According to DLPNO-CCSD(T)/CBS//B3LYP-D4 plus ωB97M-V/SMD solvation, aqueous H2O2/HF oxidation of the Si-H bond, with Si(SiH3)2(OH)-H as a cluster model of silicon (3 extra waters included explicitly, relative to the preassociated etchant at 1 M, multistep oxidation path) (remark: this method missed its lab check; the change with temperature is unreliable) has a log10 of the Eyring rate per bond in s⁻¹ (80 °C, 1 mol/L of preassociated etchant) of -5.4. According to r²SCAN-D4/SMD//B3LYP-D4, water-induced Si–O bond scission in aqueous Si(OSiH3)(OH)2-OH (a molecular model of SiO2) (associative mechanism, in pure water, 3 extra water molecules treated explicitly) (remark: this method missed its lab check; the change with temperature is unreliable) has a log10 of the Eyring rate per bond in s⁻¹ (80 °C, in pure water) of 0.7 and a log10 of the Eyring rate per bond in s⁻¹ (160 °C, in pure water) of 1.1. According to LC-ωPBE-D3(BJ)/SMD//B3LYP-D4, Si-Si oxidation by H2SO5(aq) at Si(OH)F-Si (edge of H-passivated Si10 cage, Si(100) cluster model) (3 extra waters included explicitly, relative to the preassociated etchant at 1 M, multistep oxidation path) (remark: this method missed its lab check; the change with temperature is unreliable; a lower path may exist) has a log10 of the Eyring rate per bond in s⁻¹ (80 °C, 1 mol/L of preassociated etchant) of -1.3 and a log10 of the Eyring rate per bond in s⁻¹ (130 °C, 1 mol/L of preassociated etchant) of -0.9. At the PBE0-D3(BJ)/SMD//B3LYP-D4 level, wet-chemical oxidation of the Ge-Ge bond in the germanium model cluster Ge(GeH3)2(OH)-GeH3 by aqueous H2O2 containing F⁻ (3 extra waters included explicitly, relative to the preassociated etchant at 1 M, multistep oxidation path) (remark: this method missed its lab check; the change with temperature is unreliable; ωB97M-V's barriers for Ge and SiGe are far above those from measured etch rates) shows a log10 of the Eyring rate per bond in s⁻¹ (80 °C, 1 mol/L of preassociated etchant) of -5.3. At the DLPNO-CCSD(T)/CBS//B3LYP-D4 plus ωB97M-V/SMD solvation level, the aqueous cleavage of the In-P bond of In(OH)2(H2O)-PH2 (a cluster model of InP) by HF (1 further explicit water, etchant at 1 mol/L, a path on which the metal first binds the new group) (remark: this method missed its lab check; the change with temperature is unreliable; the metal has fewer neighbors than in many solids, so may react far more easily than its film; the metal may hold too few waters; ωB97M-V's barriers on metals are below measured ones) shows a log10 of the Eyring rate per bond in s⁻¹ (80 °C, 1 mol/L of etchant) of -1.5. According to r²SCAN-D4/SMD//B3LYP-D4, the aqueous cleavage of the Si-Si bond of SiH2(SiH3)-SiH3 (a cluster model of silicon) by F⁻ (no further explicit waters, etchant at 1 mol/L, associative path) (remark: this method missed its lab check; the change with temperature is unreliable; rough, as its top isn't a saddle; with so few waters the barrier may be far off) has a log10 of the Eyring rate per bond in s⁻¹ (80 °C, 1 mol/L of etchant) of 4.0. At the r²SCAN-D4/SMD//B3LYP-D4 level, aqueous-phase Si–C scission by HF2⁻ in the Si(OH)3-CH2Si(OH)3 cluster model of SiC or SiCO (associative attack at 1 molar etchant, with 3 more water molecules included explicitly) (remark: this method missed its lab check; the change with temperature is unreliable) shows a log10 of the Eyring rate per bond in s⁻¹ (80 °C, 1 mol/L of etchant) of -6.5. At the r²SCAN-D4/SMD//B3LYP-D4 level, H3PO4-promoted hydrolytic cleavage of the Si–O bond of Si(NH2)(OH)2-OSiH3 (a cluster representing silicon oxynitride) in water (associative attack at 1 molar etchant, with 3 more water molecules included explicitly) (remark: this method missed its lab check; the change with temperature is unreliable; probably overstates the barrier, as another protonated group would leave first; rough, as its top isn't a saddle) shows a log10 of the Eyring rate per bond in s⁻¹ (80 °C, 1 mol/L of etchant) of 5.4 and a log10 of the Eyring rate per bond in s⁻¹ (160 °C, 1 mol/L of etchant) of 6.7. According to ωB97M-V/C-PCM//B3LYP-D4, OH⁻-mediated Si–Ge bond scission in the SiGe model cluster Si(GeH3)(OH)2-GeH3 in water (no added explicit waters, c(etchant) = 1 mol dm⁻³, via an associative pathway) (remark: this method missed its lab check; the change with temperature is unreliable; with so few waters the barrier may be far off; ωB97M-V's barriers for Ge and SiGe are far above those from measured etch rates) has a log10 of the Eyring rate per bond in s⁻¹ (80 °C, 1 mol/L of etchant) of 5.4. At the PBE0-D3(BJ)/SMD//B3LYP-D4 level, the aqueous oxidation of the Si-Ge bond of SiH(GeH3)2-GeH3 (a cluster model of SiGe) by peracetic acid with HF (3 further explicit waters, etchant at 1 mol/L, its parts already together, one-step oxidation) (remark: this method missed its lab check; the change with temperature is unreliable; ωB97M-V's barriers for Ge and SiGe are far above those from measured etch rates) shows a log10 of the Eyring rate per bond in s⁻¹ (80 °C, 1 mol/L of preassociated etchant) of -4.5. At the LC-ωPBE-D3(BJ)/SMD//B3LYP-D4 level, the aqueous cleavage of the Si-O bond of SiF-O at a corner of the cage Si4O6, whose other corners bear H (a cluster model of SiO2) by water (helped by H3PO4) (3 further explicit waters, etchant at 1 mol/L, associative path) (remark: this method missed its lab check; the change with temperature is unreliable) shows a log10 of the Eyring rate per bond in s⁻¹ (80 °C, 1 mol/L of etchant) of 6.3 and a log10 of the Eyring rate per bond in s⁻¹ (160 °C, 1 mol/L of etchant) of 5.5. According to LC-ωPBE-D3(BJ)/SMD//B3LYP-D4, Si–N bond cleavage in SiF3-N(CH3)SiH3 (a cluster model of SiCN) by HF together with H3O⁺ in aqueous solution (3 additional explicit water molecules, 1 M preassociated etchant, associative pathway) (remark: this method missed its lab check; the change with temperature is unreliable; rough, as its top isn't a saddle; ωB97M-V's Si-N barriers are far below those from measured etch rates) has a log10 of the Eyring rate per bond in s⁻¹ (80 °C, 1 mol/L of preassociated etchant) of 3.3. According to PBE0-D3(BJ)/SMD//B3LYP-D4, the aqueous cleavage of the Hf-O bond of Hf(OH)3-OZr(OH)3 (a cluster model of doped or mixed HfO2) by F⁻ (3 further explicit waters, etchant at 1 mol/L, a path on which the metal first binds the new group) (remark: this method missed its lab check; the metal has fewer neighbors than in many solids, so may react far more easily than its film; the metal may hold too few waters; ωB97M-V's barriers on metals are below measured ones; forms with a further bridge, which can be much lower, were left out) has a log10 of the Eyring rate per bond in s⁻¹ (25 °C, 1 mol/L of etchant) of 4.0. At the r²SCAN-D4/SMD//B3LYP-D4 level, the aqueous oxidation of the Ge-Si bond of GeH(OH)2-SiH3 (a cluster model of SiGe) by ClO⁻ (3 further explicit waters, etchant at 1 mol/L, multistep oxidation) (remark: this method missed its lab check; the change with temperature is unreliable; only the oxidant's O transfer was searched, and its Cl transfer may be much faster; ωB97M-V's barriers for Ge and SiGe are far above those from measured etch rates) shows a log10 of the Eyring rate per bond in s⁻¹ (80 °C, 1 mol/L of etchant) of 6.9. At the LC-ωPBE-D3(BJ)/SMD//B3LYP-D4 level, NH4⁺-assisted Ge–Si cleavage by aqueous HF2⁻ in the GeH(OH)2-SiH3 model of SiGe (3 additional explicit water molecules, 1 M preassociated etchant, associative pathway) (remark: this method missed its lab check; the change with temperature is unreliable; ωB97M-V's barriers for Ge and SiGe are far above those from measured etch rates) shows a log10 of the Eyring rate per bond in s⁻¹ (80 °C, 1 mol/L of preassociated etchant) of -13.6. At the LC-ωPBE-D3(BJ)/SMD//B3LYP-D4 level, aqueous Si–N bond breaking in Si(NH2)F2–N(SiH3)2 (model cluster for silicon nitride) by the HO2⁻ ion without breaking its O–O bond (associative attack at 1 molar etchant, with 3 more water molecules included explicitly) (remark: this method missed its lab check; the change with temperature is unreliable; probably overstates the barrier, as another protonated group would leave first; ωB97M-V's Si-N barriers are far below those from measured etch rates) shows a log10 of the Eyring rate per bond in s⁻¹ (80 °C, 1 mol/L of etchant) of 5.6.